Calculated properties

[GFN1-xTB (tight binding)] CuPt-ordered Ga0.5Al0.5As, (0001) biaxial strain, ε = +1.5%: elastic strain energy = 3.768 meV/atom, average in-plane normal stress (+ tensile, − compressive) = 1.728 GPa
[PET-OMat-S (machine-learned potential)] In3Al2P2Sb3 (R3m), [1-100] axis strained uniaxially by -1.5%: elastic strain energy = 1.165 meV/atom, σ (uniaxial, tension positive) = -0.816 GPa
[rVV10] In3Ga5Se5S3 (P3m1), +1.5% (0001) biaxial strain, out-of-plane dimension fixed: elastic strain energy = 3.626 meV/atom, average in-plane normal stress (+ tensile, − compressive) = 1.424 GPa
[optB88-vdW] carbon dioxide (CO2) (C2), (001) biaxial strain, ε = -3%: elastic strain energy = 14.77 meV/atom, average in-plane normal stress (+ tensile, − compressive) = -8.630 GPa
[DFT (PBEsol)] zincblende gallium nitride, [111] axis strained uniaxially by -3%: elastic strain energy = 12.20 meV/atom, σ (uniaxial, tension positive) = -10.87 GPa
[PET-OMAD-S+D3(BJ) (machine-learned potential)] ordered ZnS0.5Te0.5 (P-4m2), [001] axis strained uniaxially by -1.6%: elastic strain energy = 0.983 meV/atom, σ (uniaxial, tension positive) = -0.808 GPa
[r²SCAN+D3(BJ)] sulfur trioxide (SO3) (P2_1/c), +2.25% (001) biaxial strain, out-of-plane dimension fixed: elastic strain energy = 2.022 meV/atom, average in-plane normal stress (+ tensile, − compressive) = 1.053 GPa
[DFT (PBEsol)] ZnAlAsSe (R3m), -1.5% biaxial strain in the (0001) plane, other dimensions held: elastic strain energy = 6.093 meV/atom, average in-plane normal stress (+ tensile, − compressive) = -2.672 GPa
[PET-MAD-S 1.6+D3(BJ) (machine-learned potential)] ordered Hf0.5Zr0.5S2 (C2/m), [010] axis strained uniaxially by -4.5%: elastic strain energy = 20.53 meV/atom, σ (uniaxial, tension positive) = -6.431 GPa
[vdW-DF3-opt1] Cd2SiS4 (I-42m), [100] axis strained uniaxially by +3%: elastic strain energy = 1.863 meV/atom, σ (uniaxial, tension positive) = 0.851 GPa
[WC] GaAl3As3Sb (Cm), (100) biaxial strain, ε = -1.5%: elastic strain energy = 5.204 meV/atom, average in-plane normal stress (+ tensile, − compressive) = -2.302 GPa
[MACE-MPA-0+D3(BJ) (machine-learned potential)] In2TeS4 (C2/m), -1.5% biaxial strain in the (001) plane: elastic strain energy = 2.084 meV/atom, average in-plane normal stress (+ tensile, − compressive) = -0.862 GPa
[r2SCAN meta-GGA] spinel magnesium orthosilicate, +3% strain along the [111] axis, no transverse cell relaxation: elastic strain energy = 9.180 meV/atom, σ (uniaxial, tension positive) = 10.87 GPa
[PET-OMat-S (machine-learned potential)] Sr4CdHgAs4 (Cm), (001) biaxial strain, ε = +0.5%: elastic strain energy = 0.376 meV/atom, average in-plane normal stress (+ tensile, − compressive) = 0.395 GPa
[vdW-DF2] CdSnZn2Te4 (I-4), [001] axis strained uniaxially by +1.5%: elastic strain energy = 0.522 meV/atom, σ (uniaxial, tension positive) = 0.234 GPa
[mBEEF] cubic BAs (F-43m), -0.8% uniaxial strain along [110]: elastic strain energy = 0.947 meV/atom, σ (uniaxial, tension positive) = -2.704 GPa
[DFT (PBEsol)] MgCd2S3 (Immm), shear strain of +1.5% between the [010] and [001] directions: elastic strain energy = 0.509 meV/atom, shear stress τ = 0.568 GPa
[r²SCAN+rVV10] hafnium silicate (HfSiO4) (I4_1/amd), +1.5% strain along the [001] axis, no transverse cell relaxation: elastic strain energy = 3.667 meV/atom, σ (uniaxial, tension positive) = 7.178 GPa
[MACE-MPA-0 (machine-learned potential)] AgCuMgSnTe4 (I-4), +2% uniaxial strain along [001]: elastic strain energy = 0.883 meV/atom, σ (uniaxial, tension positive) = 0.446 GPa
[PET-OMAD-S+D3(BJ) (machine-learned potential)] Sn3S2Se4 (P-3m1), +3% biaxial strain in the (0001) plane (remark: doubtful: it relaxed to a cell whose proportions differ from the given one's by over 8%): elastic strain energy = 11.66 meV/atom, average in-plane normal stress (+ tensile, − compressive) = 2.601 GPa
[r2SCAN meta-GGA] wurtzite silicon carbide, +1% strain along the [11-20] axis, no transverse cell relaxation: elastic strain energy = 1.658 meV/atom, σ (uniaxial, tension positive) = 5.210 GPa
[r²SCAN+D4] Ag3PO4 (P-3m1), +1% uniaxial strain along [11-20]: elastic strain energy = 0.289 meV/atom, σ (uniaxial, tension positive) = 0.663 GPa
[DFT (PBEsol)] CaBiS2Br (C2/m), +1% biaxial strain in the (010) plane: elastic strain energy = 1.023 meV/atom, average in-plane normal stress (+ tensile, − compressive) = 0.606 GPa
[DFT-LDA] B2 CoGa (Pm-3m), +2% uniaxial strain along [001]: elastic strain energy = 0.766 meV/atom, σ (uniaxial, tension positive) = 1.316 GPa
[r2SCAN meta-GGA] rhombohedral barium bismuthate (R-3), [0001] axis strained uniaxially by +1.6%: elastic strain energy = 1.664 meV/atom, σ (uniaxial, tension positive) = 2.002 GPa
[BEEF-vdW] Ba2SrH3O3Br3 (R3), [11-20] axis strained uniaxially by -1%: elastic strain energy = 0.250 meV/atom, σ (uniaxial, tension positive) = -0.313 GPa
[r2SCAN meta-GGA] ferroelectric LiNbO3 (R3c), -1.2% uniaxial strain along [0001]: elastic strain energy = 0.983 meV/atom, σ (uniaxial, tension positive) = -2.478 GPa
[PET-OMAD-S (machine-learned potential)] Rb4HCl2Br (P2/m), [100] axis strained uniaxially by +1%: elastic strain energy = 0.149 meV/atom, σ (uniaxial, tension positive) = 0.141 GPa
[r²SCAN+D3(BJ)] In4AlP4As (Imm2), +3% biaxial strain in the (010) plane, other dimensions held: elastic strain energy = 22.50 meV/atom, average in-plane normal stress (+ tensile, − compressive) = 4.548 GPa
[r2SCAN meta-GGA] MgZnSSe (R3m), -2.4% biaxial strain in the (10-10) plane: elastic strain energy = 8.713 meV/atom, average in-plane normal stress (+ tensile, − compressive) = -2.529 GPa
[r2SCAN meta-GGA] CsAcTeSe (R3m), -1% uniaxial strain along [11-20]: elastic strain energy = 0.522 meV/atom, σ (uniaxial, tension positive) = -0.392 GPa
[r2SCAN meta-GGA] alpha-tin monosulfide, -2.25% (001) biaxial strain, out-of-plane dimension fixed: elastic strain energy = 6.354 meV/atom, average in-plane normal stress (+ tensile, − compressive) = -1.850 GPa